Task: estimate the DFT-r2SCAN result for TlBa2PaO6 (C2/m).
Answer: mean Tl Bader volume 15.4 Å3, mean Ba Bader volume 24.0 Å3, mean Pa Bader volume 15.2 Å3 and mean O Bader volume 14.7 Å3

Task: estimate the DFT-r2SCAN result for K2SmYO4 (P2/m) (remark: 4f levels left out).
Answer: convex hull distance ΔE_hull 4 meV/atom and density 4.79 g/cc

Task: estimate the DFT-r2SCAN result for ZnGeO3 (Pmma).
Answer: conduction-band mass along the layers 0.31 m_e, electron density-of-states effective mass 0.32 m_e, Nc at 300 K 4.5e+18 per cm³, CB1–CB2 separation 1.89 eV, hole mass 1.6 m_e and effective hole mass in the layer plane 1.1 m_e

Q: What does DFT-r2SCAN give for Ti5Ga2Te2 (Cmce)?
A: The DOS at the Fermi level is 0.43 per eV per atom.